Calculated properties

SiH2I adsorbed on the (131) surface of C54-phase TiSi2 with mixed Si/Ti termination (lattice parameters a < b < c); rev-vdW-DF2; minimum bond length from adsorbed-species silicon to surface titanium 2.53 Å; minimum bond length from adsorbed-species hydrogen to surface titanium 1.95 Å; minimum bond length from adsorbed-species iodine to surface titanium 2.82 Å; maximum Si-H bond length within the adsorbate 1.60 Å; internal Si-I bond length of the adsorbate 2.90 Å
SiH3CH3 on Si/Ti-terminated Ti5Si3(0001); rev-vdW-DF2 (remark: the program warned about an electronic state); minimum bond length from adsorbed-species silicon to surface titanium 2.61 Å; minimum bond length from adsorbed-species hydrogen to surface titanium 1.85 Å; internal C-H bond length of the adsorbate 1.10 Å; internal C-Si bond length of the adsorbate 1.88 Å; internal Si-H bond length of the adsorbate 1.66 Å